Computed values

Calculations on CsMgBi (space group P4/nmm) with PBEsol yield a bulk modulus K of 17 GPa.